DFT results

We ran r2SCAN meta-GGA on rhombohedral MoNaO₂ [R-3m, no. 166] (biaxially strained by -1.2% in the (0001) plane) and found that its DOS near E_F (about ±0.2 eV) is 0.240 states/eV per atom and its mean Fermi velocity ⟨v_F⟩ is 6.703 10⁵ m/s. When tetragonal WP₂ [I4/mmm, no. 139] is calculated with DFT-LDA, the DOS near E_F (about ±0.2 eV) is 0.557 states/eV per atom and the mean Fermi velocity ⟨v_F⟩ is 6.774 10⁵ m/s.